DFT results

Formula & Symmetry & System & Functional & Remark & Result \\
\hline
Sn₆Si₅C & Cm & Si-site Co (site 5 of 5), 1 out of 15 & r2SCAN meta-GGA & - & N(E) within ~0.4 eV of EF 0.155 states/eV per atom \\
MgLa14Bi & P4/mmm & neutral La interstitial, 32-atom cell & HSE12 & - & N(E) within ~0.4 eV of EF 0.946 states/eV per atom \\
Rb2NbF6 & P-3m1 & - & AM05 & - & N(E) within ~0.4 eV of EF 0.891 states/eV per atom \\
VTi₃HfN₅ & R3m & vanadium-site Fe, 1 out of 4 & r2SCAN+rVV10 & doubtful: the cells may be in different spin or electronic states, so their differences needn't come from the stated change & N(E) within ~0.4 eV of EF 0.419 states/eV per atom; total spin moment per cell 8.078 μB \\
AlPt₄Sc₂Si & Amm2 & Pt-site Ag (next to 2 Al, 4 Pt, 4 Sc and 1 Si), 1 out of 24 & r2SCAN meta-GGA & - & N(E) within ~0.4 eV of EF 0.307 states/eV per atom \\
InZr₄Te₈ & R3̄m & neutral N at an interstitial site, calculated in a cell of 26 atoms & DFT (PBEsol) & - & N(E) within ~0.4 eV of EF 0.358 states/eV per atom \\
Ta5Nb5W2 & C2/m & V substituting for Ta (next to 6 Nb, 6 Ta and 2 W), 1 in 15 & DFT-LDA & - & N(E) within ~0.4 eV of EF 1.139 states/eV per atom \\
BiIn₅Mg₂ & Pbam & - & HSE06 hybrid DFT & - & N(E) within ~0.4 eV of EF 0.390 states/eV per atom \\
RuMo₂TaGe₈ & Pm & neutral vacant Ge site (site 4 of 8), calculated in a cell of 24 atoms & HSE06 hybrid DFT & - & N(E) within ~0.4 eV of EF 0.298 states/eV per atom \\
Cu₁₀RhIn & Cm & - & optPBE-vdW & - & N(E) within ~0.4 eV of EF 0.354 states/eV per atom \\
NaCl-type CeSb & - & Sb-site Bi, 1 out of 16 & DFT (PBEsol) & - & N(E) within ~0.4 eV of EF 4.469 states/eV per atom; DOS spin polarization near EF 66.78 %; total spin moment per cell 12.58 μB; maximum site-projected spin moment 0.729 μB \\
Co₃Rh₂ & P6̄m2 & Rh-site Ru (next to 6 Co and 6 Rh), with 25% ruthenium & DFT-LDA & - & N(E) within ~0.4 eV of EF 1.269 states/eV per atom; DOS spin polarization near EF -6.29 %; total spin moment per cell 8.618 μB; maximum site-projected spin moment 1.602 μB \\